Computed values

Crystal; Space group; Case; Functional; Remark; Result
the reactant complex of the gas-phase ligand exchange TaHF4 + AlH3 → TaH2F3 + AlH2F; -; singlet; ωB97M-V//ωB97X-D3(BJ); not checked against measurements; enthalpy at 298 K relative to the separated reactants -103.6 kJ/mol
baddeleyite (ZrO2); -; oxygen-vacancy-assisted migration of oxygen-site fluorine, path: the lowest for long-range travel within one plane, charge +1; r²SCAN; not checked against measurements; migration barrier 2.44 eV
α-cristobalite SiO2(101) surface with 4.9 single silanol groups per nm²; -; "band of the bend of CH bonded to two C and Hf (mixed with the C-C stretch of CH bonded to two C and Hf; the highest in wavenumber of 6 such; 4 modes per cell) at the reacting site after the step O-H* + HfCp2Cl2 → O-Hf(C5H5)2Cl* + HCl, 1.6 nm² per periodic cell"; GGA-PBEsol; "not checked against measurements; the product may have lower forms; rough, from few k-points"; infrared intensity (per cell, summed over both in-plane directions) 17 km/mol
dissociation of adsorbed CH3CHCH into adsorbed CH3CCH and H on the Al/Ru-terminated RuAl(110) surface; -; -; rev-vdW-DF2; not checked against measurements; reaction energy (each species adsorbed separately) -0.76 eV
amorphous In-Ga-Zn-O (In:Ga:Zn = 3:2:1); -; "O atom (bonded to 2 In and 1 Ga; 2.73 Å from the defect) at an O vacancy holding two H (charge 0; as two H on metals; the missing O was bonded to 2 In and 2 Ga; nearest metals Ga at 1.6 Å, Ga at 1.9 Å, In at 2.9 Å, In at 3.4 Å and In at 3.5 Å)"; r²SCAN; "not checked against measurements; a learned potential made the glass; includes a lasting rearrangement of the glass; with the core hole its sign may differ"; "initial-state O 1s binding-energy shift (relative to its element's mean in the defect-free film) 0.16 eV; initial-state O 1s binding-energy shift (relative to the same atom without the defect) 0.12 eV"
homogeneous gas-phase protolytic reaction between SiHF3 and H2 producing SiH2F2 and HF; -; -; transition-state theory with Eckart tunneling on ωB97M-V//ωB97X-D3(BJ); this method missed its lab check on rates; "log10 of the rate constant in cm³ molecule⁻¹ s⁻¹ (100 °C, high-pressure limit) -47.0; log10 of the rate constant in cm³ molecule⁻¹ s⁻¹ (200 °C, high-pressure limit) -39.5; log10 of the rate constant in cm³ molecule⁻¹ s⁻¹ (300 °C, high-pressure limit) -34.6; log10 of the rate constant in cm³ molecule⁻¹ s⁻¹ (400 °C, high-pressure limit) -31.1"
aqueous [Sn(C2H3O2)2(H2O)2] complex; -; "distorted seesaw, singlet, ligand bound by 2 carboxyl O; ligand, in any protonation state: acetate"; ωB97M-V/SMD//B3LYP-D4 with no outer waters; -; "Wiberg bond order from Sn to the ligand's carboxyl O 0.44; lowest Wiberg bond order from Sn to water 0.20; highest Wiberg bond order from Sn to water 0.28"
In-Zn-O in the amorphous phase (In:Zn at. ratio 5:1); -; "O atom (bonded to 3 In; 3.78 Å from the defect) at an O vacancy (charge +2; the missing O was bonded to 4 In; nearest metals In at 2.4 Å, In at 2.4 Å, In at 2.5 Å, In at 2.6 Å and Zn at 3.7 Å)"; r²SCAN; "not checked against measurements; a learned potential made the glass; without the cell's charged background, about 0.2 eV higher per unit of positive charge; with the core hole its sign may differ"; "initial-state O 1s binding-energy shift (relative to its element's mean in the defect-free film) -0.24 eV; initial-state O 1s binding-energy shift (relative to the same atom without the defect) 0.21 eV"
amorphous In-Ga-Zn oxide (In:Ga:Zn = 2:3:1); -; nearest metal to an H on metal at interstitial H (charge -1); LAK ΔSCF on r²SCAN geometries; "not checked against measurements; a learned potential made the glass; some sites aren't minima in HSE06; some sites include a lasting rearrangement of the glass; most sites probably have a lower form"; scatter (1σ) of the core-level In 3d binding-energy shift (over 11 sites where that is In) 0.37 eV
HfO2 + 18.8 at.% Eu (cation basis), orthorhombic Pbca, antipolar, with 4.69% of O sites empty to balance the dopant charge; -; stress-free, Hf26Eu6O61 SQS supercell, one configuration; HSE06 on r²SCAN+rVV10 geometries; "not checked against measurements; the polar phase is strongly distorted; a more distorted form of the stress-free polar phase is lower; a more distorted form of the stress-free antipolar phase is lower; 4f levels left out"; "highest filled level relative to the polar Pca21 phase's (aligned at the anions) -0.03 eV; lowest empty level relative to the polar Pca21 phase's (aligned at the anions) -0.12 eV"
Ti2AlC; P63/mmc; nitrogen in an interstitial position (N_i), energetically preferred site, N with 3 Al and 2 Ti neighbors, NH3 as the N source, H2 released; RPBE on rescaled r²SCAN geometries; not checked against measurements; "solution energy (without zero-point energy) 0.01 eV; solution energy (with zero-point energy from r2SCAN) -0.39 eV"
bare hexagonal La2O3(0001); -; "surface O atom (bonded to 4 La; 0.8 Å below the adsorbate-free surface's top heavy atom) beside reacted XeF2 (split into Xe (on La) and 2 × F (on La)), coverage 0.83 per nm²"; r²SCAN on r²SCAN+rVV10 geometries; "other products may be lower; a little less sure, as it converged slowly"; Bader charge of O (with the core hole, counting its charge) -0.84 e
diamond (C); -; vacancy-magnesium pair (V_C–Mg_C), charge +1, spin 3/2, about C2h symmetry, nucleus: Mg with 6 C at 2.09 to 2.10 Å, part of the defect, 2.1 Å from the atom with the most spin; HSE06; "a state with opposed spins is lower; the ground state is unsure"; "quadrupole coupling eQVzz/h of ²⁵Mg -26.7 MHz; field-gradient asymmetry η 0.02; net spin on the atom (in its Voronoi cell) 0.154 electrons; net s spin on the atom (in its PAW sphere) -0.011 electrons; net p spin on the atom (in its PAW sphere) 0.056 electrons; net d spin on the atom (in its PAW sphere) 0.029 electrons"
thermal TiSi2 ALD on Si-terminated C49-TiSi2(021) (a < c < b) using Ti(C6H6)2/SiH2I2 cycles; -; doses: 10 Pa for 2 s then 100 Pa for 10 s, with 5 s purges; a mean-field microkinetic model on RPBE//rev-vdW-DF2 (worse than guessing on published processes); "this model missed its lab check; growth from the precursor alone may be false; the model has no sink for the precursor's carbon, so any that stays limits growth; some by-products' volatility is assumed; no growth of TiSi2; that may be false, as this functional puts deposition too far uphill"; "net Si growth per cycle (400 °C) 0.00 atoms/nm²; net Ti growth per cycle (400 °C) 0.00 atoms/nm²"
gaseous EtCp; -; name: ethylcyclopentadienyl radical; G0W0@ωB97X-D3(BJ)//ωB97X-D3(BJ); not checked against measurements; "binding energy of occupied level 1 (counted from the highest, with levels of like energy grouped) 8.2 eV; binding energy of occupied level 2 (counted from the highest, with levels of like energy grouped) 8.4 eV; binding energy of occupied level 3 (counted from the highest, with levels of like energy grouped) 11.7 eV; binding energy of occupied level 4 (counted from the highest, with levels of like energy grouped) 12.3 eV; binding energy of occupied level 5 (counted from the highest, with levels of like energy grouped) 12.5 eV; binding energy of occupied level 6 (counted from the highest, with levels of like energy grouped) 12.5 eV"
aqueous-phase HCl attack cleaving the Mo–N linkage of the MoO2(OH)-NHMoO2OH cluster representing an oxidized molybdenum nitride surface; -; via initial addition of the incoming ligand to the metal, 1 M etchant as a preformed complex, 3 added explicit waters; PBE0-D3(BJ)/SMD//B3LYP-D4; "this method missed its lab check; includes the metal's uptake of water; the metal may hold too few waters; forms with a further bridge, which can be much lower, were left out"; "Gibbs energy of the reactant complex relative to the separated reactants (25 °C) -9.8 kJ/mol; Gibbs energy of the first transition state relative to the separated reactants (Mo-Cl forms, 25 °C) 7.5 kJ/mol; Gibbs energy of the intermediate relative to the separated reactants (with the bond whole and a new group other than water on the metal, 25 °C) -14.8 kJ/mol; Gibbs energy of the second transition state relative to the separated reactants (Mo-N breaks and H transfer, 25 °C) -5.2 kJ/mol; Gibbs energy of the product complex relative to the separated reactants (25 °C) -79.7 kJ/mol"